DFT results

GaInSe$_2$Te$_2$ (P1) by hybrid DFT (HSE06) → volume 30.2 Å³ per atom
AlGaCu$_2$S$_2$Se$_2$ (C2), Pd on the Cu site (Pd$_{Cu}$) (site 2 of 2), 1 in every 10 substituted by hybrid DFT (HSE06) (remark: doubtful) → calculated widest gap near the Fermi level 1.294 eV
LaHBr2 (P63/mmc), sheet, 1 layer by HSE06+D3 → cleavage energy 0.16 J/m²
La5Ni5Cu2 (C2/m), Y substituting for La (11-fold site), 1 in 15 by DFT (r2SCAN) → lattice constant a 14.54 Å, lattice constant b 3.884 Å, lattice constant c 11.17 Å, mean distance from the doped site to its 11 nearest neighbours 2.994 Å, change in volume per atom -0.736 %